DFT results

Calculations on a Cl atom (in Cl3Sn; bonded to Sn, and to Al of the surface; one of 3 alike) of reacted SnCl4 (split into Cl3Sn (on Al and O) and Cl (on Al)) on clean α-Al2O3(0001) surface (coverage 0.73 per nm²) with HSE06 ΔSCF on r2SCAN+rVV10 geometries (remark: not checked against measurements; other products may be lower; less sure, as electrons probably drifted into a level that the hole pulls down) yield a core-level Cl 2p3/2 binding-energy shift (relative to Cl bonded to Sn in gaseous SnCl4) of -0.48 eV.

With PBEsol ΔSCF on r2SCAN+rVV10 geometries, we obtain for a Cl atom (in Cl3H2HfO3Ti; bonded to Ti; accepting an H bond from O; one of 3 alike) of the adsorbed product of the step Hf-O-H* + TiCl4 → Hf-O-TiCl3* + HCl (earlier: HfCl4 binds at O-H and loses Cl as HCl, then H2O replaces the grafted group's Cl with OH, releasing HCl (three times)) on α-cristobalite SiO2(101) with 4.9 single silanols per nm² (coverage 0.61 per nm²) (remark: not checked against measurements; the product may have lower forms) a core-level Cl 2p3/2 binding-energy shift (relative to Cl bonded to Ti in gaseous TiCl4) of -1.56 eV.

With RPBE ΔSCF on r2SCAN+rVV10 geometries, we obtain for a Cl atom (bonded to 3 Ru of the surface) of reacted SiCl2 (split into ClSi (on Ru) and Cl (on Ru)) on uncovered (0001) face of ruthenium (coverage 0.99 per nm²) (remark: not checked against measurements; other products may be lower) a core-level Cl 2p3/2 binding-energy shift (relative to Cl bonded to Si in gaseous SiCl2, after adding the adsorbate-free surface's work function) of -2.32 eV.

Calculations on a Cl atom (bonded to Si; Cl-Si 2.08 Å) of intact adsorbed SiCl4 on bare a-InGaZnO4 (coverage 0.86 per nm²) with HSE06 ΔSCF on r2SCAN+rVV10 geometries (remark: not checked against measurements; one small patch, and a learned potential made the glass; at best metastable, as a reacted form is lower) yield a core-level Cl 2p3/2 binding-energy shift (relative to Cl bonded to Si in gaseous SiCl4) of -1.97 eV.

With RPBE ΔSCF on r2SCAN+rVV10 geometries, we obtain for a Cl atom (bonded to 3 Mo of the surface; one of 2 alike) of reacted Si2Cl6 (split into Cl4Si2 (on O) and 2 × Cl (on Mo)) on Mo(110) with half a monolayer of O adsorbed at three-fold hollows in a (2×1) pattern (coverage 0.89 per nm²) (remark: not checked against measurements; other products may be lower) a core-level Cl 2p3/2 binding-energy shift (relative to Cl bonded to Si in gaseous Si2Cl6, after adding the adsorbate-free surface's work function) of -2.53 eV.